Formula & Case & Theory & Remark & Result \\
\hline
H at the Σ19 (116)[1-10] symmetric tilt grain boundary in bcc Mo & interstitial, 3.27 solute atoms per nm² & r²SCAN + Landauer transport & this method missed its lab check on pure metals' clean boundaries; may not be converged & solute-induced increase in specific grain boundary resistance -0.037 fΩ m²; RA product 0.814 fΩ m²; mean electron reflectance 50.2 %; G/A (Landauer) 0.6170 ×10¹⁵ S/m² \\
N_i at the asymmetric 70° GB (10 $\bar{6}$ $\bar{4}$ 1)/(8 $\bar{6}$ $\bar{2}$ $\bar{9}$), hcp Ru & MLFF-screened site, rank 67 out of 130 counting from the most stable, areal solute concentration 0.99 atoms/nm² & r²SCAN + Landauer transport & this method missed its lab check on pure metals' clean boundaries & solute-induced increase in specific grain boundary resistance 0.061 fΩ m²; RA product 0.820 fΩ m²; mean probability of electron backscattering into the (10 $\bar{6}$ $\bar{4}$ 1) grain for incidence from that grain 53.6 %; mean probability of electron backscattering into the (8 $\bar{6}$ $\bar{2}$ $\bar{9}$) grain for incidence from that grain 59.2 %; G/A (Landauer) 0.6878 ×10¹⁵ S/m² \\
Σ3 (112)[1$\bar{1}$0] symmetric tilt grain boundary of CsCl-structured NiAl with substitutional Ru on Ni sites & solute coverage of 2.49 nm⁻² & LAK + Landauer transport & the same calculation in r2SCAN missed its lab check on pure metals' clean boundaries; may not be converged & solute-induced increase in specific grain boundary resistance 0.187 fΩ m²; RA product 0.493 fΩ m²; mean electron reflectance 34.0 %; G/A (Landauer) 0.6897 ×10¹⁵ S/m² \\
C at the Σ11 [1$\bar{1}$0] symmetric tilt grain boundary with (332) boundary plane in fcc Cu & solute in interstitial positions, 3.34 per nm² of boundary area & LAK + Landauer transport & the same calculation in r2SCAN missed its lab check on pure metals' clean boundaries; may not be converged & solute-induced increase in specific grain boundary resistance 0.198 fΩ m²; RA product 0.384 fΩ m²; mean electron reflectance 30.1 %; G/A (Landauer) 0.7834 ×10¹⁵ S/m² \\
Σ3 (112)[1$\bar{1}$0] symmetric tilt grain boundary of CsCl-structured RuAl with substitutional Sn on Al sites & solute coverage of 4.59 nm⁻² & LAK + Landauer transport & the same calculation in r2SCAN missed its lab check on pure metals' clean boundaries; the functionals differ widely on the added resistance; may not be converged & solute-induced increase in specific grain boundary resistance -0.012 fΩ m²; RA product 0.685 fΩ m²; mean electron reflectance 48.3 %; G/A (Landauer) 0.7054 ×10¹⁵ S/m² \\
aluminum-containing Σ = 3 (111)[1$\bar{1}$0] symmetrical tilt (coherent twin) boundary in face-centred cubic Rh & substitutional at Rh site, 3.2 solute atoms/nm² & PBEsol + Landauer transport & the same calculation in r2SCAN missed its lab check on pure metals' clean boundaries; may not be converged & solute-induced increase in specific grain boundary resistance 0.228 fΩ m²; RA product 0.306 fΩ m²; mean electron reflectance 40.3 %; G/A (Landauer) 1.315 ×10¹⁵ S/m² \\
O at the Σ5 (210)[001] symmetric tilt grain boundary of Ir (fcc) & solute in interstitial positions, 6.05 per nm² of boundary area & r²SCAN + Landauer transport & this method missed its lab check on pure metals' clean boundaries; the solute changed the boundary's structure; may not be converged & solute-induced increase in specific grain boundary resistance 0.219 fΩ m²; RA product 0.677 fΩ m²; mean electron reflectance 58.1 %; G/A (Landauer) 0.8585 ×10¹⁵ S/m² \\